1. BiTeI, sheet, +1% biaxial strain in its plane: GGA-PBEsol mean distance to the closest neighbouring atom 3.103 Å, height difference Δz between the highest and lowest atoms 3.718 Å, shortest Te–X distance (X in the first shell) 3.035 Å, longest Te–X distance (X = first-shell neighbor) 3.035 Å
2. C16 Al2Cu, +1% (001) biaxial strain: PET-OMat-S (machine-learned potential) strain-induced change in total energy 1.433 meV/atom, half-trace of the in-plane stress tensor (compression negative) 1.556 GPa
3. Cd1 Mg2 O4 Zn1 [No. 123], +1% (110) biaxial strain: MACE-MPA-0 (machine-learned potential) lowest zone-centre optic mode frequency (negative when imaginary) 93.59 cm^-1
4. Co1 Pd1 Ru2 Si8 [No. 166]: GGA-PBE volume per atom 15 Å³ per atom
5. SnSi3 [P-4m2]: rSCAN theoretical band gap Eg 0.4 eV
6. Cd1 Se1, freestanding sheet: GLLB-SC theoretical Eg^dir 2.143 eV
7. Ru5 Si3 [No. 55], -0.8% (001) biaxial strain: GGA-PBEsol longest Si–X distance (X = first-shell neighbor) 3.046 Å, lattice strain perpendicular to the (001) planes 0.730 %
8. Ge1 Pt2 [No. 194]: r²SCAN volume per atom 16 Å³ per atom
9. MgCu2-type LaAl2, under 3 GPa pressure: PBEsol+D3(BJ)+SOC density of states within about 0.2 eV of the Fermi energy 0.604 states/eV per atom
10. L12 Fe3Pd [No. 221]: GGA-PBE single-crystal elastic constant C12 160.7 GPa, single-crystal elastic constant C44 55.68 GPa, largest on-site spin moment 2.741 Bohr magnetons, Poisson's ratio (Voigt–Reuss–Hill average) 0.443
11. Ge5 Si3 [No. 8]: Tersoff (force field) volume per atom 22 Å³ per atom
12. Hf1 O4 Zr1 [No. 59]: revTPSS (remark: doubtful) reciprocal of the direction-averaged inverse hole effective mass 1.552 m0
13. C1 N2 Nb2 Ti1 [No. 156]: PET-OMAD-S (machine-learned potential) incompressibility 280 GPa
14. C1 Hf1 N2 W2 [No. 164]: MACE-MPA-0 (machine-learned potential) volume per atom 11 Å³ per atom
15. Br2 Cl1 Cu1 Li2 [No. 156]: GGA-PBE (remark: doubtful) mean distance to the closest neighbouring atom 2.550 Å
16. Cl1 Cu1 Lu1 N1 [No. 156]: GW (G₀W₀@PBE) (remark: doubtful) theoretical band gap Eg 2.3 eV
17. F3 Lu1 [No. 164]: GGA-PBEsol (remark: doubtful) unit cell dimension a 3.808 Å, cell parameter along the c axis 4.204 Å, mean distance to the closest neighbouring atom 2.174 Å
18. SnSi3Ge4 [P-43m], -2% biaxial strain in the (001) plane: GGA-PBEsol lowest zone-centre optic mode frequency (negative when imaginary) 58.00 cm^-1
19. Ca1 Ge2 O6 Sr1 [No. 123]: GGA-PBE single-crystal elastic constant C33 286.3 GPa, single-crystal elastic constant C44 131.6 GPa
20. In2TeSe [Cm], -1.6% uniaxial strain along [100]: HSE06@PBE theoretical Eg^dir 0.820 eV
21. B3 N2 P1 [No. 194]: MACE-MPA-0 (machine-learned potential) (remark: doubtful: it includes the strain energy of another functional's geometry) ΔEf -0.1 eV atom⁻¹
22. Nb3 O8 Ti1 [No. 10], uniaxial strain ∥ [001]: +0.75%: MACE-MPA-0 (machine-learned potential) volume per atom 12 Å³ per atom
23. Ag1 In1 Mo2 O8 [No. 82]: CHGNet 0.3.0 (machine-learned potential) volume per atom 13 Å³ per atom
24. Co1 Cu1 Ti2 [No. 6], at the lattice parameters of Zr2CoCu: GGA-PBE theoretical band gap Eg 0.0 eV
25. N2 V1 Zr1 [No. 187], under 7.5 GPa pressure: GGA-PBE density of states within about 0.2 eV of the Fermi energy 0.481 states/eV per atom, average Fermi velocity 3.083 10⁵ m/s
26. C1 Hf1 Mo2 N2 [No. 164]: GGA-PBEsol theoretical band gap Eg 0.0 eV
27. Sr2ZrSnO6 [Amm2]: SevenNet-0+D3(BJ) (machine-learned potential) ΔEf -2.8 eV atom⁻¹
28. NiO [R-3m], +1.8% shear strain between [11-20] and [1-100]: MACE-MPA-0 (machine-learned potential) maximum zone-centre vibrational frequency of the computational cell 466.5 cm^-1, strain-induced change in total energy 1.138 meV/atom, τ_shear 2.103 GPa
29. Fe1 Mo1 P2 [No. 164]: MACE-MPA-0 (machine-learned potential) Voigt–Reuss–Hill shear modulus 101.7 GPa, isotropic Young's modulus in the Voigt–Reuss–Hill (VRH) scheme 264.0 GPa, single-crystal elastic constant C11 285.1 GPa, single-crystal elastic constant C12 178.5 GPa, single-crystal elastic constant C13 162.1 GPa, single-crystal elastic constant C33 410.7 GPa
30. Al2 B2 N3 P1 [No. 25], under 0.5 GPa pressure: rev-vdW-DF2 (remark: doubtful) reciprocal of the direction-averaged inverse hole effective mass 0.972 m0
31. Hf3 Nb1 O8 [No. 38]: GGA-PBEsol volume per atom 11 Å³ per atom
32. Al4 S3 Se1 [No. 156]: rSCAN (remark: doubtful: it includes the strain energy of another functional's geometry) ΔEf -1.0 eV atom⁻¹